Calculated properties

Compound; Symmetry; System; Method; Remark; Result
β-Si3N4(0001) with 6.0 × 10^14 cm⁻² NH2 and 6.0 × 10^14 cm⁻² NH; -; etch step (*N)2(*NH)Si(NH2) + HF(g) + HF(g) → (*N)2(*NH)SiF + HF(g) + NH3(g) (HF replacing NH2, with a second HF as the proton's relay), 1.50 nm² slab cell; rev-vdW-DF2//r2SCAN+rVV10; "r2SCAN+rVV10 missed its lab check on barriers; a higher saddle may lie on the way; the saddle covers only a later part of the step; the saddle covers only part of the step"; reverse barrier from the adsorbed products 1.23 eV
amorphous Al2O3 with 7.2 OH per nm²; -; "MoCl5 adsorbed on a full inhibitor layer of phenol (bound by phenol + OH* → C6H5O* + H2O; 3.6 per nm²), 1.11 nm² cell, gas at 10 Pa"; transition-state theory on rev-vdW-DF2//r2SCAN+rVV10; "not checked against measurements; one patch of a glass that a learned potential made; the slab has a lower form; with estimated vibrations"; log10 θ_mol,eq (fractional, non-reactive) at 400 °C -8.9
fluorine substituting for oxygen in amorphous gallium zinc oxide with Ga:Zn = 2:1; -; charge state +1, fluoride ion, F–Ga bond lengths 1.91 and 1.94 Å; r2SCAN; a learned potential made the glass; "highest harmonic frequency from a partial Hessian of the defect atoms only 396 cm-1; AIM charge q(F) of that atom -0.77 e"
clean (-111) facet of m-HfO2; -; reaction Hf* + Hhfac(g) → Hf(hfac)* + H* (on O) at a top Hf atom (originally bonded to 6 O), 1.31 nm² slab cell; HSE06-D3(BJ)//r2SCAN+rVV10; not checked against measurements; ΔE of ligand uptake -3.00 eV
amorphous ZrO2 film on amorphous Al2O3; -; "O atom (bonded to 3 Al at 1.73 to 1.90 Å; 2.2 Å from the defect's centre; 2.0 Å into the amorphous Al2O3 from the interface) at interstitial H (charge -1; 2.0 Å into the amorphous Al2O3 from the interface) in a stack"; r2SCAN ΔSCF on HSE06 geometries; "atoms' shifts narrowly missed their lab check; one small model of the interface; includes a wider rearrangement of the stack"; defect-induced shift in the O 1s binding energy of the same atom -0.68 eV
the reaction Al(C2H5)F2* → AlF2* + C2H5* on Al/Ni-terminated NiAl(110); -; -; optB88-vdW//rev-vdW-DF2; this method puts whole depositions too far uphill; reaction energy for separately adsorbed reactants and products 0.69 eV
reaction SiF3CH3* → CH3* + SiF3* on Si-terminated MnP-type RhSi(011) (axes b < a < c); -; -; rev-vdW-DF2; this method missed its lab check; "activation barrier relative to the adsorbed reactant 1.55 eV; transition-state level on the energy profile, with the gas-phase reactant as zero 1.23 eV"
dissociative electron ionisation of an isolated SiH3(SH) molecule giving neutral SiH2(SH), H⁺ and 2 outgoing electrons; -; -; ωB97M-V//ωB97X-D3(BJ); not checked against measurements; thermodynamic energy threshold E_thr at 0 K 17.29 eV
alpha-quartz SiO2; P3221; C on O's site next to interstitial F, charge -1, C1 symmetry, local vibrational mode: the only one, shared by the defect's F and C, in a phonon gap; r2SCAN; its lab check passed, but had no case like this; "harmonic vibrational wavenumber 979 cm-1; vibrational frequency in the harmonic approximation with the defect's C labelled as ¹³C rather than ¹²C 957 cm-1"
wurtzite gallium(III) nitride; P63mc; gallium–nitrogen divacancy (v_Ga–v_N), charge +3, spin 3/2, about Cs symmetry, nucleus: Ga with 4 N at 1.93 to 1.94 Å, 1.94 Å from the atom with the most spin, mean of 2 alike, the lower in isotropic coupling's size of 2 such; DD-PBE0 on HSE06 geometries; "a state with opposed spins is lower; the ground state is unsure"; Voronoi atomic spin population ρ -0.001 electrons
decomposition of adsorbed Ta(NH)Cl4 to adsorbed TaNCl4 and adsorbed H on the nitrogen-terminated (10-11) face of ε-TaN; -; -; rev-vdW-DF2; "this method puts whole depositions too far uphill; a bond is so stretched that an adsorbate may be little more than its pieces"; reaction energy for separately adsorbed reactants and products 0.30 eV
beta-gallium(III) oxide; C2/m; Cu interstitial, μ_i = μ_i(pure element) for every species; rev-vdW-DF2 with HSE06 band edges; "a lower state may be missing; not checked against measurements"; "formation energy with the Fermi level at midgap 1.74 eV; thermodynamically stable charge state at E_F = E_VBM + E_g/2 1 e"
the intermediate in the aqueous cleavage of the Si-O bond of Si(CH3)3-OSi(OH)3 (a cluster model of a silylated oxide or low-k film) by NH2O⁻; -; "3 further explicit waters, etchant at 1 mol/L, associative path; at this point: adduct"; ωB97M-V/SMD//B3LYP-D4; -; "Wiberg index of the scissile Si–O bond to the leaving group 0.39; IAO partial charge of the central Si 1.50 e; leaving-oxygen IAO charge -1.03 e"
amorphous multicomponent oxide with In, Ga and Zn cations in a mole ratio of 1:3:2; -; "Zn atom (bonded to 5 O; 3.80 Å from the defect) at interstitial H (charge -1; as H on metal; nearest metals Zn at 1.7 Å, Zn at 2.1 Å, Ga at 2.5 Å, In at 3.2 Å and Zn at 3.4 Å)"; HSE06 on r2SCAN geometries; "such values missed their lab check; a learned potential made the glass; usually not the lowest form at this charge"; C_Q(⁶⁷Zn) -21.9 MHz
AlHCl adsorbed on Mo(110); -; -; rev-vdW-DF2; some starts fell apart, so it may be short-lived; "net charge of the adsorbed species by Bader analysis -0.03 e; ΔΦ upon adsorption (1 adsorbate per 1.12 nm²) 0.48 eV; highest harmonic vibrational frequency of the adsorbate 1494 cm-1"
zinc-substituted zincblende Al0.75Sc0.25N with a cation-site dopant fraction of 18.8% balanced by vacancies at 6.25% of the nitrogen positions; -; zero stress, one Al27Sc12Zn9N45 special quasirandom structure (SQS); r2SCAN+rVV10; -; volume/cation 23.33 Å³
CH-covered Ni-terminated δ-Ni2Si(100), indexed with b < a < c; -; slab cell with a surface area of 1.05 nm²; RPBE//rev-vdW-DF2; "not checked against measurements; the surface itself rearranges; at best metastable in rev-vdW-DF2"; integral formation energy per adsorbate at 9.6 nm⁻², CH4(g)/H2(g) references 2.52 eV
an interstitial N2 molecule in amorphous InGaZnO4 (cooled at 3 K/ps); -; at a site beside a void where it rests at charge 0 as an N2 molecule, with N bonded to no metal, and N bonded to no metal, Fermi level at the conduction band minimum, against N2 gas; HSE06 (relaxed in HSE06); "a learned potential made the glass; not checked against measurements; without dispersion; one site in one model; includes a lasting rearrangement of the glass"; energy required to form the defect in charge state 0 0.92 eV
scission of surface-bound Al(CH3)F into surface-bound AlF and CH3 on the Al/Co termination of CoAl(110); -; -; r2SCAN+rVV10//rev-vdW-DF2; "the same calculation in rev-vdW-DF2 missed its lab check; the slab's lower magnetic state isn't used"; activation barrier relative to the adsorbed reactant 0.11 eV
α-In2Se3-structured In2S3 single layer; -; at +1% biaxial strain, in a form that is polar, but stacked as AbBaC, on the polar form's lattice; r2SCAN; not checked against measurements; relative energy (polar phase set to zero) 3.83 meV per 5-atom cell
the reaction C2H2* → 2 CH* on Si-terminated C49-TiSi2(021) (axes a < c < b); -; -; rev-vdW-DF2; this method missed its lab check; "activation barrier relative to the adsorbed reactant 0.68 eV; transition-state level on the energy profile, with the gas-phase reactant as zero -1.73 eV"
polar orthorhombic (Pca21) ZrO2 with La on 6.25% of the cation sites and compensating vacancies on 1.56% of the O sites, with the dopants filling adjacent cation planes in turn, normal to the polar phase's b axis; -; stress-free, Zr30La2O63 cell; r2SCAN+rVV10; not checked against measurements; "unit-cell dimension a 5.300 Å; b-axis lattice constant 5.089 Å; unit-cell parameter c 5.124 Å"
Y2CuGe6; Amm2; r2SCAN-optimized geometry with lattice parameters b < a < c; LAK + Boltzmann transport with a constant mean free path; not checked against measurements; "[ρ(B) − ρ(0)]/ρ(0) (orbital, B ⊥ J, mean of three axes, Bλ = 100 T nm) 3.0 %; [ρ(B) − ρ(0)]/ρ(0) (orbital, B ⊥ J, mean of three axes, Bλ = 1000 T nm) 80 %; ordinary (orbital) longitudinal magnetoresistance averaged over three axes at a field–mean-free-path product of 100 T nm 1.0 %; ordinary (orbital) longitudinal magnetoresistance averaged over three axes at a field–mean-free-path product of 1000 T nm 16 %"
gaseous V(O)Me2; -; name: dimethyloxovanadium; binary-encounter-Bethe (BEB) theory on Hartree-Fock orbitals with an ωB97M-V threshold; "not checked against measurements; Hartree-Fock's electronic state may differ from DFT's"; "Maxwellian EII rate coefficient at kT_e = 2 eV 2.6e-16 m³/s; Maxwellian EII rate coefficient at kT_e = 3 eV 2e-15 m³/s; Maxwellian EII rate coefficient at kT_e = 5 eV 1.3e-14 m³/s; Maxwellian EII rate coefficient at kT_e = 10 eV 7.1e-14 m³/s"
gas-phase reaction HfCl4 + Si(OH)2(OSiH3)2 → Hf(OSi(OH)(OSiH3)2)Cl3 + HCl; -; "second reactant: a molecular model of a geminal silanol; surface modeled: silica"; transition-state theory with Eckart tunneling on PBE0-D3(BJ)//ωB97X-D3(BJ); "not checked against measurements; another of the model's groups binds in the highest saddle, which may lie too low; overstated, as the saddle lies below the reactants"; "log10(k_∞/cm³ molecule⁻¹ s⁻¹) at 100 °C -13.6; log10(k_∞/cm³ molecule⁻¹ s⁻¹) at 200 °C -14.2; log10(k_∞/cm³ molecule⁻¹ s⁻¹) at 300 °C -14.5; log10(k_∞/cm³ molecule⁻¹ s⁻¹) at 400 °C -14.8"
the gas-phase ligand exchange WF6 + Al(CH3)2Cl → WClF5 + Al(CH3)2F; -; -; ωB97X-D3(BJ); -; "entropy of reaction at 298 K and 1 bar 16.8 J/(mol K); ZPE correction to ΔH_rxn -0.8 kJ mol⁻¹"
adsorbed NH3 on clean GaAs(110); -; coverage 0.74 × 10¹⁴ cm⁻², molecular state; RPA@PBEsol//r2SCAN+rVV10; this method missed its lab check; ΔE_ads (negative means binding) -1.19 eV
amorphous In-Ga-Zn oxide (In:Ga:Zn = 2:2:1); -; "In atom (neighbours O at 2.17, 2.19, 2.22, 2.24, 2.24 and 2.25 Å; nearest metal Ga at 2.93 Å; 2.3 Å from the defect) at interstitial H (charge +1; as a hydroxyl; nearest metals In at 2.3 Å, Ga at 2.6 Å, In at 2.6 Å, In at 2.7 Å and Ga at 2.9 Å)"; LAK on r2SCAN geometries; "such values missed their lab check, which had only other elements; a learned potential made the glass"; "¹¹⁵In NQCC (C_Q) -110 MHz; EFG asymmetry parameter η 0.18"
a 5-layer stack of WS2 in AbA CaC AbA BcB CaC stacking; -; sites lettered from the bottom, anions in capitals; optB86b-vdW; not checked against measurements; "VBM relative to the vacuum level above -5.418 eV; CBM energy referenced to the top-surface vacuum level -4.330 eV"
bare W(110); -; "reaction Hf(OtBu)4 → C16H35HfO4* + H* (by C-H scission; Hf(OtBu)4 = tetrakis(tert-butoxo)hafnium) at a full inhibitor layer of ethanol (bound by EtOH → C2H5O* + ½ H2; 6.7 per nm²), less one molecule per cell,, 1.48 nm² cell, gas at 10 Pa"; transition-state theory on r2SCAN+rVV10; "not checked against measurements; an unconfirmed saddle; assumes that the H is carried off; the inhibitors move aside, over an unknown barrier; the reference layer relaxed to a lower form; with estimated vibrations"; "log10(r_net / s⁻¹) per site at 150 °C, competing reactions neglected -18.3; log10(r_net / s⁻¹) per site at 250 °C, competing reactions neglected -16.2; log10(r_net / s⁻¹) per site at 350 °C, competing reactions neglected -14.7"
polar orthorhombic (Pca21) ZrO2 with Ge on 6.25% of the cation sites, with the dopants filling adjacent cation planes in turn, normal to the polar phase's b axis; -; stress-free, Zr30Ge2O64 cell, uniform polarization reversal with the polar and spacer layers swapping roles; PBEsol; "the same calculation in r2SCAN+rVV10 missed its lab check; real films switch at far lower fields"; "intrinsic coercive field for forward switching, from the steepest slope of the energy path 7.6 MV/cm; backward intrinsic coercive field (maximum-slope estimate from the switching path) 7.7 MV/cm"
an isolated pair of neutral Tl atoms; -; lowest electronic state found, classical scattering by the repulsive part of the potential, by centre-of-mass energy; scalar-relativistic LDA; not checked against measurements; "elastic momentum-transfer cross section Q_m at 100 eV 6.26 Å²; elastic momentum-transfer cross section Q_m at 300 eV 4.19 Å²; elastic momentum-transfer cross section Q_m at 1000 eV 2.47 Å²; elastic momentum-transfer cross section Q_m at 3000 eV 1.42 Å²"